Calculated properties

Formula & Space group & Case & Functional & Calculated electronic band gap [eV] & experiment \\
\hline
1T-PtSe2 & P-3m1 & -2% biaxial strain in the (0001) plane & DFT (LDA) & 0.0 & PtSe2 (1T, P-3m1): band gap 0.62 eV (film, bilayer, scanning tunneling spectroscopy) \\
cubic ScPb2TaO6 & Fm-3m & - & DFT-r2SCAN & 3.0 & - \\